DFT results

[r2SCAN meta-GGA] La3InO6 [Cmc21]: ε(0) = 17.7